Within r2SCAN+rVV10, In2BiSe in R-3m is found to have a net magnetic moment μ of 0.00 Bohr magnetons per atom.

Within r2SCAN+rVV10, Bi$_{3}$AlO$_{6}$ in Cmc2$_{1}$, no. 36 is found to have a heat of formation of -1.78 eV/atom.

Within r2SCANh, Y$_{12}$Bi$_{3}$PO$_{28}$ in C2/m, no. 12 is found to have a heat of formation of -3.08 eV/atom.

Within HSE06+D3, HoAu3(NO2)4(NO3)16 in P-1 is found to have a mean atomic volume of 13.3 Å^3/atom.